Q: What does rev-vdW-DF2 give for TiReS₄ in P3̄m1 (at 4 GPa)?
A: The magnetization M is 0.07 μB/atom.

Q: What does DFT-r2SCAN give for ZrVN₂ in P3m1?
A: The crystallographic density D_x is 6.786 g cm⁻³, the mean nearest-neighbour distance is 2.159 Å, the a-axis length is 3.129 Å, the unit cell dimension c is 14.73 Å and the mean bond length between the V site and its 6 nearest neighbours is 2.132 Å.

Q: What does PET-MAD-S 1.6 (machine-learned potential) give for ZrTaGeSn in P3m1?
A: The cell volume per atom is 20.9 Å³/atom.

Q: What does DFT (LDA) give for BaNi₄InO₇ in F4̄3m (spins tetrahedral)?
A: The highest spin magnetic moment among all atomic sites is 0.941 μ_B.